## Nb11AgLi60O60 (space group P2/m)
r2SCAN results
energy of formation: -2.37 eV per atom

## Re2Mn3O10 (space group R-3m)
r2SCAN+rVV10 results
energy of formation: -1.78 eV per atom

## Ta6Fe2Ba3O21 (space group C2/c)
r2SCAN+U results
shear modulus: 78 GPa
Young's modulus: 197 GPa

## SrLuGaSiO6 (space group P21/c)
HSE06 results
computed least direct gap: 5.88 eV
computed band gap with spin-orbit coupling: 5.86 eV